Computed values

ordered Hf0.5Zr0.5O2 in Pc, pair made of Hf-site Sr and Hf-site W (Sr_Hf–W_Hf), ordered alloy, lowest-energy configuration for each charge state by HSE06 (remark: not checked against measurements) => relaxation volume at charge -1, Fermi level at the top of the valence band 9.9 Å^3, ΔV_rel (q = -1, EF = EC) 8.2 Å^3
wurtzite gallium(III) nitride, pair made of N-site As and Ga-site Fe (As_N–Fe_Ga), minimum-energy configuration at every charge state by HSE06 (remark: not checked against measurements) => relaxation volume at charge +1, Fermi level at the top of the valence band 15.9 Å^3, ΔV_rel (q = +1, EF = EC) 22.0 Å^3, strain derivative of the defect formation energy, dE_f/dε, for biaxial tension in the (001) plane, q = +1, EF at the VBM -430 meV/%, strain coefficient of the formation energy for uniaxial stress along [100], tension positive, charge state q = +1, EF = VBM -146 meV/%
beta-gallium(III) oxide in C2/m, pair made of O-site Cl and Ga-site Fe (Cl_O–Fe_Ga), minimum-energy configuration at every charge state by HSE06 (remark: not checked against measurements) => relaxation volume at charge +1, Fermi level at the top of the valence band 11.3 Å^3, ΔV_rel (q = +1, EF = EC) 18.7 Å^3
alpha-aluminum oxide, pair made of Al-site Zn and an Al vacancy defect (Zn_Al–Vac_Al), minimum-energy configuration at every charge state by r2SCAN (remark: the pair may not be bound; not checked against measurements) => relaxation volume at charge -3, Fermi level at the top of the valence band 10.9 Å^3, ΔV_rel (q = -3, EF = EC) -13.0 Å^3
alpha-quartz silicon dioxide, pair made of Si-site Ga and a Cu interstitial (Ga_Si–Cu_i), minimum-energy configuration at every charge state by HSE06 (remark: not checked against measurements) => relaxation volume at charge +1, Fermi level at the top of the valence band 14.1 Å^3, ΔV_rel (q = +1, EF = EC) 30.9 Å^3
2H-aluminum nitride, pair made of Al-site Ge and Al-site Sc (Ge_Al–Sc_Al), minimum-energy configuration at every charge state by HSE06 (remark: not checked against measurements) => relaxation volume at charge +1, Fermi level at the top of the valence band 7.5 Å^3, ΔV_rel (q = +1, EF = EC) 14.5 Å^3, strain derivative of the defect formation energy, dE_f/dε, for biaxial tension in the (001) plane, q = +1, EF at the VBM -85 meV/%, rate of change of the formation energy with uniaxial-stress tensile strain along [100], q = +1, Fermi energy at the valence band edge, lowest value over orientations -39 meV/%, strain coefficient of the formation energy (tension positive) for uniaxial loading along [100] with free lateral relaxation, most positive over orientations, charge +1, Fermi level at EV -25 meV/%
4H-silicon carbide in P6_3mc, pair made of Si on the C site and Si-site vanadium, minimum-energy configuration at every charge state by DD-r2SCAN (remark: not checked against measurements) => relaxation volume at charge -1, Fermi level at the top of the valence band 18.6 Å^3, ΔV_rel (q = -1, EF = EC) 18.1 Å^3, strain derivative of the defect formation energy, dE_f/dε, for biaxial tension in the (001) plane, q = -1, EF at the VBM -572 meV/%, strain coefficient of the formation energy for uniaxial stress along [100], tension positive, charge state q = -1, EF = VBM -228 meV/%
monoclinic zirconium dioxide, pair made of Zr-site Ga and Zr-site La (Ga_Zr–La_Zr), minimum-energy configuration at every charge state by r2SCAN (remark: not checked against measurements) => relaxation volume at charge -2, Fermi level at the top of the valence band 13.0 Å^3, ΔV_rel (q = -2, EF = EC) 12.8 Å^3, strain derivative of the defect formation energy, dE_f/dε, for biaxial tension in the (001) plane, q = -2, EF at the VBM -153 meV/%, strain coefficient of the formation energy for uniaxial stress along [100], tension positive, charge state q = -2, EF = VBM -141 meV/%
silicon-I, pair made of substitutional In and substitutional Zn (In_Si–Zn_Si), minimum-energy configuration at every charge state by r2SCAN => relaxation volume in charge state 0 12.8 Å^3, min. slope of formation energy vs. (001) biaxial tensile strain across orientational variants of the defect, charge 0 -124 meV/%, maximum dE_f/dε over defect orientations for biaxial tensile strain in the (001) plane, charge state 0 -85 meV/%, lowest slope of formation energy vs. tensile strain among defect orientations, uniaxial stress along [110], charge 0 -130 meV/%, strain derivative of the defect formation energy for uniaxial stress along [110] (tensile strain positive), charge state 0, maximum over defect orientations 14 meV/%
Cu2O in Pn-3m, Zn on Cu's site next to a vacancy of O, in its lowest form at each charge by r2SCAN (remark: not checked against measurements) => relaxation volume in charge state 0 -15.5 Å^3
zinc blende ZnS, Ga interstitial (Ga_i), at the global minimum of its migration energy profile by HSE06 (remark: a rival form or path lies close; not checked against measurements) => relaxation volume at charge +3, Fermi level at the top of the valence band 30.2 Å^3, ΔV_rel (q = +3, EF = EC) 60.5 Å^3
cubic diamond (carbon), pair made of substitutional Al and substitutional S (Al_C–S_C), minimum-energy configuration at every charge state by r2SCAN => relaxation volume at charge +1, Fermi level at the top of the valence band 16.9 Å^3, ΔV_rel (q = +1, EF = EC) 17.8 Å^3, strain derivative of the defect formation energy, dE_f/dε, for biaxial tension in the (001) plane, q = +1, EF at the VBM -851 meV/%, rate of change of the formation energy with uniaxial-stress tensile strain along [110], q = +1, Fermi energy at the valence band edge, lowest value over orientations -492 meV/%, strain coefficient of the formation energy (tension positive) for uniaxial loading along [110] with free lateral relaxation, most positive over orientations, charge +1, Fermi level at EV -348 meV/%
monoclinic hafnia in P2_1/c, pair made of Hf-site Ti and a Li interstitial (Ti_Hf–Li_i), minimum-energy configuration at every charge state by r2SCAN (remark: not checked against measurements) => relaxation volume at charge -1, Fermi level at the top of the valence band 4.1 Å^3, ΔV_rel (q = -1, EF = EC) 3.2 Å^3
tetragonal ZrSiO4 (zirconium orthosilicate) in I4_1/amd, N interstitial (N_i), at the global minimum of its migration energy profile by HSE06 (remark: not checked against measurements) => relaxation volume at charge +3, Fermi level at the top of the valence band 9.0 Å^3, ΔV_rel (q = +3, EF = EC) 22.3 Å^3
zinc blende gallium antimonide, pair made of Sb-site Si and Sb-site Te (Si_Sb–Te_Sb), minimum-energy configuration at every charge state by DD-r2SCAN (remark: not checked against measurements) => relaxation volume in charge state 0 -11.4 Å^3, strain derivative of the formation energy in charge state 0 under tensile biaxial strain in the (001) plane 45 meV/%, lowest slope of formation energy vs. tensile strain among defect orientations, uniaxial stress along [110], charge 0 21 meV/%, strain derivative of the defect formation energy for uniaxial stress along [110] (tensile strain positive), charge state 0, maximum over defect orientations 23 meV/%
wurtzite zinc(II) oxide, pair made of O-site S and a Zn self-interstitial (S_O–Zn_i), minimum-energy configuration at every charge state by r2SCAN (remark: not checked against measurements) => relaxation volume at charge +2, Fermi level at the top of the valence band 26.9 Å^3, ΔV_rel (q = +2, EF = EC) 30.2 Å^3, strain derivative of the defect formation energy, dE_f/dε, for biaxial tension in the (001) plane, q = +2, EF at the VBM -270 meV/%, rate of change of the formation energy with uniaxial-stress tensile strain along [100], q = +2, Fermi energy at the valence band edge, lowest value over orientations -73 meV/%, strain coefficient of the formation energy (tension positive) for uniaxial loading along [100] with free lateral relaxation, most positive over orientations, charge +2, Fermi level at EV -68 meV/%
bixbyite indium(III) oxide, pair made of O-site N and In-site Zn (N_O–Zn_In), minimum-energy configuration at every charge state by r2SCAN (remark: not checked against measurements) => relaxation volume at charge +2, Fermi level at the top of the valence band 4.8 Å^3, ΔV_rel (q = +2, EF = EC) 15.6 Å^3
rock salt magnesia, pair made of Mg-site Al and Mg-site Na (Al_Mg–Na_Mg), minimum-energy configuration at every charge state by r2SCAN (remark: not checked against measurements) => relaxation volume in charge state 0 0.5 Å^3, min. slope of formation energy vs. (001) biaxial tensile strain across orientational variants of the defect, charge 0 -9 meV/%, maximum dE_f/dε over defect orientations for biaxial tensile strain in the (001) plane, charge state 0 -3 meV/%, lowest slope of formation energy vs. tensile strain among defect orientations, uniaxial stress along [110], charge 0 -13 meV/%, strain derivative of the defect formation energy for uniaxial stress along [110] (tensile strain positive), charge state 0, maximum over defect orientations 10 meV/%
zinc-blende GaAs in F-43m, Se on As's site next to interstitial H, in its lowest form at each charge by HSE06 => relaxation volume in charge state 0 7.2 Å^3, strain derivative of the formation energy in charge state 0 under tensile biaxial strain in the (001) plane -37 meV/%, lowest slope of formation energy vs. tensile strain among defect orientations, uniaxial stress along [110], charge 0 -25 meV/%, strain derivative of the defect formation energy for uniaxial stress along [110] (tensile strain positive), charge state 0, maximum over defect orientations -11 meV/%
zinc blende boron nitride, pair made of N-site C and B-site Si (C_N–Si_B), minimum-energy configuration at every charge state by DD-r2SCAN (remark: not checked against measurements) => relaxation volume in charge state 0 8.4 Å^3, strain derivative of the formation energy in charge state 0 under tensile biaxial strain in the (001) plane -339 meV/%, lowest slope of formation energy vs. tensile strain among defect orientations, uniaxial stress along [110], charge 0 -173 meV/%, strain derivative of the defect formation energy for uniaxial stress along [110] (tensile strain positive), charge state 0, maximum over defect orientations -169 meV/%
hexagonal lanthana, pair made of La-site Hf and an O vacancy defect (Hf_La–Vac_O), minimum-energy configuration at every charge state by r2SCAN (remark: not checked against measurements) => relaxation volume at charge +2, Fermi level at the top of the valence band -7.8 Å^3, ΔV_rel (q = +2, EF = EC) -7.2 Å^3
B3 aluminum arsenide, Al-site Cu (Cu_Al), minimum-energy configuration at every charge state by HSE06 (remark: not checked against measurements) => relaxation volume at charge -1, Fermi level at the top of the valence band -2.8 Å^3, ΔV_rel (q = -1, EF = EC) 0.6 Å^3, min. slope of formation energy vs. (001) biaxial tensile strain across orientational variants of the defect, q = -1, EF = VBM -48 meV/%, maximum dE_f/dε over defect orientations for biaxial tensile strain in the (001) plane, q = -1, EF at the VBM 45 meV/%, rate of change of the formation energy with uniaxial-stress tensile strain along [110], q = -1, Fermi energy at the valence band edge, lowest value over orientations -23 meV/%, strain coefficient of the formation energy (tension positive) for uniaxial loading along [110] with free lateral relaxation, most positive over orientations, charge -1, Fermi level at EV 22 meV/%
Mo3Si in Pm-3n, B trapped at a vacancy of Mo, B next to 2 Si and 6 Mo by r2SCAN (remark: rough, from a coarse k-mesh) => trace of the relaxation volume tensor -4.9 Å^3